Computed values

Task: estimate the DFT (r2SCAN) result for Cd3BeS4 in I-42m.
Answer: mean linear expansion coefficient α at 200 K 4.8 ppm/°C, mean linear expansion coefficient α at 300 K 6.2 ppm/°C, mean linear expansion coefficient α at 400 K 6.8 ppm/°C, mean linear expansion coefficient α at 500 K 7.1 ppm/°C, mean linear expansion coefficient α at 700 K 7.4 ppm/°C and mean linear expansion coefficient α at 1000 K 7.6 ppm/°C